Calculated properties

self-trapped holes (a peroxide at charge +2) in amorphous In-Zn oxide (In:Zn = 5:1), electron chemical potential at the CBM, pristine-film reference / HISS (remark: a learned potential made the glass; not checked against measurements, and a related check on crystals missed) / σ(E_form) across sites, EF = E_VBM, charge +2: 0.59 eV
self-trapped holes (a peroxide at charge +2) in amorphous In-Ga-Zn oxide (In:Ga:Zn = 1:4:1), electron chemical potential at the CBM, pristine-film reference / HISS (remark: a learned potential made the glass; not checked against measurements, and a related check on crystals missed) / σ(E_form) across sites, EF = E_VBM, charge +2: 0.46 eV